According to DD-PBE0 on HSE06 geometries, a Sc atom occupying a Ga lattice site neighboring a Zn atom occupying a Ga lattice site in GaN (charge 0, spin 1/2, about Cs symmetry, nucleus: Ga with 4 N at 1.94 to 1.95 Å, 4.43 Å from the atom with the most spin, mean of 2 alike) (remark: the sign means little, as η is near 1) has a ⁶⁹Ga quadrupole coupling constant of -2.53 MHz.

According to hybrid DFT (HSE06), Li on Ga's site next to Sn on Ga's site in beta-Ga2O3 (space group C2/m) (charge 0, spin 1/2, on the Ga site with 6 O at a mean 2.00 Å and the Ga site with 6 O at a mean 2.00 Å, about C1 symmetry, nucleus: Ga with 6 O at 1.93 to 2.05 Å, 2.05 Å from the atom with the most spin) has a ⁶⁹Ga quadrupole coupling constant of 19.7 MHz, an electric field gradient asymmetry parameter of 0.45, a spin density integrated over the atom's Voronoi cell of -0.006 electrons, a s-orbital spin population in the atom's PAW sphere of -0.003 electrons and a Np↑ − Np↓ in the atom's PAW sphere of -0.006 electrons.